Computed values

r2SCAN gives hexagonal Laves phase VBe$_2$ a planar-surface α$_s$ of 39 %, a localized surface plasmon resonance quality factor −ε$_1$/ε$_2$ at 250 nm of 0.29, a reflectivity at 250 nm of 44 % and a ΔR between polarizations at 250 nm of 6 points. r2SCAN gives Mg$_2$Ga [Pnma] a planar-surface α$_s$ of 24 %, a localized surface plasmon resonance quality factor −ε$_1$/ε$_2$ at 350 nm of 2.08, a reflectivity at 350 nm of 80 %, a visible light transmittance of a film 10 nm thick of 12 %, a ΔR between polarizations at 350 nm of 2 points and a second-highest principal plasma energy divided by the highest of 0.85.